Calculated properties

Calculations on SO₃ (P2₁/c, no. 14) ((010) in-plane biaxial strain of +3%, no out-of-plane cell relaxation) with GW (G₀W₀@HSE06) yield a theoretical band-gap energy of 9.77 eV. Calculations on BaSr (Cmmm) with r²SCAN (remark: without LO-TO splitting) yield a highest Γ-point phonon frequency of 86 cm⁻¹.